{"formula": "LiMnP", "sg": "Pbam, No. 55", "xc": "LDA+U, by the generalised Bloch theorem", "E(lowest collinear) − E(spin spiral) via the generalized Bloch theorem [meV per magnetic atom]": 3.1}
{"formula": "Sr₄Ru₂WO₁₂", "sg": "R3̄, No. 148", "xc": "LDA+U, by the generalised Bloch theorem", "E(lowest collinear) − E(spin spiral) via the generalized Bloch theorem [meV per magnetic atom]": 2.3, "spin-spiral period length 2π/q via the generalized Bloch theorem (GBT) [Å]": 16}